AlN(10-10) with one NH2 on each top Al and one H on each top N, after 1.1 NH2 per nm² are replaced by Br, 0.93 nm² cell by HSE06//r2SCAN+rVV10 => E_VBM − E_vac for the upper half of the slab -6.26 eV, local LUMO energy in the slab's upper half (vacuum level as zero) -1.16 eV
initially clean GaAs(110) with 6.7 adsorbed HCl molecules per nm², 1.35 nm² cell by r2SCAN+rVV10 (remark: a rebuilt layer, which a real surface needn't reach; this method missed its lab check on level shifts) => E_VBM − E_vac for the upper half of the slab -4.76 eV, local LUMO energy in the slab's upper half (vacuum level as zero) -3.10 eV
initially bare β-Si3N4(10-10), after replacing 1.5 N per nm² by 3 Br each, 1.32 nm² cell by HSE06//r2SCAN+rVV10 (remark: a rebuilt layer, which a real surface needn't reach) => E_VBM − E_vac for the upper half of the slab -6.73 eV, local LUMO energy in the slab's upper half (vacuum level as zero) -2.71 eV
diamond(100)-(2×1), with one H on each dimer atom, after adsorbing 2.0 O per nm², 1.01 nm² cell by HSE06//r2SCAN+rVV10 (remark: a rebuilt layer, which a real surface needn't reach; r2SCAN+rVV10 missed its lab check on level shifts) => E_VBM − E_vac for the upper half of the slab -5.21 eV, local LUMO energy in the slab's upper half (vacuum level as zero) -0.59 eV
Ge(111), with one H on each top Ge atom, after adsorbing 6.4 H per nm², 1.25 nm² cell by HSE06//r2SCAN+rVV10 (remark: a rebuilt layer, which a real surface needn't reach; r2SCAN+rVV10 missed its lab check on level shifts) => E_VBM − E_vac for the upper half of the slab -4.78 eV, local LUMO energy in the slab's upper half (vacuum level as zero) -3.46 eV
GaN(0001), with three F for every four top Ga atoms, 1.05 nm² cell by HSE06//r2SCAN+rVV10 (remark: the polar slab has an unscreened field) => E_VBM − E_vac for the upper half of the slab -8.98 eV, local LUMO energy in the slab's upper half (vacuum level as zero) -4.97 eV
Si(111), with one H on each top Si atom, after adsorbing 3.5 H per nm², 1.15 nm² cell by HSE06//r2SCAN+rVV10 (remark: a rebuilt layer, which a real surface needn't reach; r2SCAN+rVV10 missed its lab check on level shifts) => E_VBM − E_vac for the upper half of the slab -5.20 eV, local LUMO energy in the slab's upper half (vacuum level as zero) -3.40 eV
tetragonal SrTiO3(001) with SrO termination, initially bare, after exchange of 0.8 O/nm², each for 2 F, 1.21 nm² cell by HSE06//r2SCAN+rVV10 => E_VBM − E_vac for the upper half of the slab -5.39 eV, local LUMO energy in the slab's upper half (vacuum level as zero) -1.75 eV
4H-SiC(000-1) surface with every top C atom bearing one H, once 8.1 H/nm² have been adsorbed, 0.98 nm² cell by HSE06//r2SCAN+rVV10 (remark: a rebuilt layer, which a real surface needn't reach; on the hexagonally stacked one of this polytype's two terraces; r2SCAN+rVV10 missed its lab check on level shifts) => E_VBM − E_vac for the upper half of the slab -5.08 eV, local LUMO energy in the slab's upper half (vacuum level as zero) -1.58 eV
bare Cu2O(111), 1.24 nm² cell by HSE06//r2SCAN+rVV10 => E_VBM − E_vac for the upper half of the slab -5.82 eV, local LUMO energy in the slab's upper half (vacuum level as zero) -3.77 eV
initially bare InP(110), after adsorbing 10.9 Br per nm², 1.47 nm² cell by HSE06//r2SCAN+rVV10 (remark: a rebuilt layer, which a real surface needn't reach; r2SCAN+rVV10 missed its lab check on level shifts) => E_VBM − E_vac for the upper half of the slab -6.64 eV, local LUMO energy in the slab's upper half (vacuum level as zero) -4.96 eV
hydroxylated MgO(111) surface (13.1 bridging OH per nm²) after adsorption of 1.1 HCl per nm², 0.92 nm² cell by r2SCAN+rVV10 => E_VBM − E_vac for the upper half of the slab -6.17 eV, local LUMO energy in the slab's upper half (vacuum level as zero) -1.59 eV
initially bare rutile TiO2(110), after replacing 2.6 O per nm² by S, 1.15 nm² cell by r2SCAN+rVV10 (remark: sensitive to the slab's thickness) => E_VBM − E_vac for the upper half of the slab -6.80 eV, local LUMO energy in the slab's upper half (vacuum level as zero) -5.44 eV
initially bare α-MoO3(010), after replacing 0.8 O per nm² by S, 1.29 nm² cell by r2SCAN+rVV10 (remark: the slab may be too thin) => E_VBM − E_vac for the upper half of the slab -8.29 eV, local LUMO energy in the slab's upper half (vacuum level as zero) -6.36 eV
α-quartz SiO2(10-10) with 7.6 vicinal silanols per nm², after adsorbing 6.1 HCl per nm², 1.31 nm² cell by r2SCAN+rVV10 => E_VBM − E_vac for the upper half of the slab -8.25 eV, local LUMO energy in the slab's upper half (vacuum level as zero) -2.08 eV
initially clean monoclinic HfO2(-111) with 6.9 × 10¹⁴ O atoms per cm² replaced, each by 2 Br atoms, 1.31 nm² cell by r2SCAN+rVV10 (remark: a rebuilt layer, which a real surface needn't reach) => E_VBM − E_vac for the upper half of the slab -7.49 eV, local LUMO energy in the slab's upper half (vacuum level as zero) -4.70 eV